Calculated properties

We ran PBEsol on HSE06 geometries on the N–N complex (NO–NO) in hafnium(IV) oxide (HfO2) (space group Pca2_1, #29) (charge +1, spin 1/2, on the O site with 3 Hf at a mean 2.10 Å and the O site with 3 Hf at a mean 2.10 Å, about C1 symmetry, nucleus: Hf with 6 O at 2.10 to 2.31 Å and 1 N at 2.17 Å, 3.04 Å from the atom with the most spin) (remark: the electron may be partly the host's own) and found that its ∫(ρ↑ − ρ↓) dV over the atom's Voronoi cell is 0.037 electrons.